Calculated properties

formula	system	functional	remark	lowest stable charge state q_min [e]
A-La2O3	complex formed by a La vacancy and a Hf atom occupying a La lattice site	HSE06	Hf_La–v_La(-4) may not be converged; shallow levels aren't counted	-4